Calculated properties

Calculations on Pt4AgTiCu4 (Pmmm) (-4.5% biaxial strain in the (100) plane, other dimensions held) with r2SCAN meta-GGA yield an avg. NN distance rNN of 2.572 Å, a minimum first-shell distance around Pt of 2.554 Å and a longest Pt bond length in the first coordination shell of 2.822 Å.
Calculations on MnNiO2 (Cmmm) (on the lattice of MgNiO2) with GGA-PBEsol (remark: doubtful) yield an avg. NN distance rNN of 2.071 Å.
With r2SCAN meta-GGA, we obtain for Sb3AlN3P (P3m1) (on the lattice of In3AlN3P) an avg. NN distance rNN of 2.113 Å and a d_avg (Sb site to first-shell neighbours) of 2.293 Å.
With r2SCAN meta-GGA, we obtain for ordered Hg0.5Zn0.5Se0.75Te0.25 (Cm) (lattice parameters set to Cd2Zn2Se3Te values) an avg. NN distance rNN of 2.519 Å and an average of the 4 shortest interatomic distances from the Hg site of 2.672 Å.